DFT results

[DFT-r2SCAN] monoclinic In4Ga3Sn intermetallic (space group Pc): 5s orbital population per In atom (occupied states) = 1.3, occupied In 5s band centre relative to EF = -4.66 eV, 5p orbital population per In atom (occupied states) = 1.6, occupied In 5p band centre relative to EF = -3.74 eV, 4s orbital population per Ga atom (occupied states) = 1.2, occupied Ga 4s band centre relative to EF = -5.84 eV
[r2SCAN+U] monoclinic calcium silver plutonium chloride CaAg2PuCl8 (space group P2/m): 4d orbital population per Ag atom (occupied states) = 9.9, centre of gravity of the occupied Ag 4d states with respect to the top of the valence band = -1.85 eV, 6d orbital population per Pu atom (occupied states) = 2.1, 5f orbital population per Pu atom (occupied states) = 4.9, centre of gravity of the occupied Pu 5f states with respect to the top of the valence band = -2.47 eV, 3p orbital population per Cl atom (occupied states) = 5.5
[DFT-r2SCAN] orthorhombic zirconium silicide ZrSi2 (space group Cmmm): 4d orbital population per Zr atom (occupied states) = 3.3, occupied Zr 4d band centre relative to EF = -3.14 eV, 3p orbital population per Si atom (occupied states) = 2.8, occupied Si 3p band centre relative to EF = -4.02 eV
[DFT-r2SCAN] orthorhombic Y2Al2Sn intermetallic (space group Cmmm): 5p orbital population per Sn atom (occupied states) = 2.8, occupied Sn 5p band centre relative to EF = -2.78 eV
[DFT-r2SCAN] monoclinic EuAsO2Br (space group P2_1/m): 5d orbital population per Eu atom (occupied states) = 0.9, centre of gravity of the occupied Eu 5d states with respect to the top of the valence band = -5.61 eV, 4f orbital population per Eu atom (occupied states) = 6.9, centre of gravity of the occupied Eu 4f states with respect to the top of the valence band = -0.14 eV, 4s orbital population per As atom (occupied states) = 1.4, centre of gravity of the occupied As 4s states with respect to the top of the valence band = -10.44 eV
[DFT-r2SCAN] orthorhombic LiSr3As2H (space group Pnma): 4s orbital population per As atom (occupied states) = 1.8, centre of gravity of the occupied As 4s states with respect to the top of the valence band = -9.12 eV, 4p orbital population per As atom (occupied states) = 5.0, centre of gravity of the occupied As 4p states with respect to the top of the valence band = -1.01 eV, 1s orbital population per H atom (occupied states) = 1.6, centre of gravity of the occupied H 1s states with respect to the top of the valence band = -3.29 eV
[DFT-r2SCAN] cubic sodium lithium barium nitride Na14LiBa14N6 (space group Fm-3m): 5p orbital population per Ba atom (occupied states) = 6.0, occupied Ba 5p band centre relative to EF = -13.98 eV, 2p orbital population per N atom (occupied states) = 4.7, occupied N 2p band centre relative to EF = -1.95 eV
[r2SCAN+rVV10] monoclinic calcium silver chloride CaAgCl3 (space group C2/m): 4d orbital population per Ag atom (occupied states) = 9.9, centre of gravity of the occupied Ag 4d states with respect to the top of the valence band = -1.55 eV, 3p orbital population per Cl atom (occupied states) = 5.7, centre of gravity of the occupied Cl 3p states with respect to the top of the valence band = -2.18 eV